First-principles data

SrIn5 (P6/mmm), (10-10) surface, 9.0 Å film by HSEsol → calculated energy band gap 0.00 eV
RbKMg2H6 (P4/mmm), Cs atom occupying a K lattice site, site fraction 1/4 by DFT (PBEsol) → ΔE_sub 0.29 eV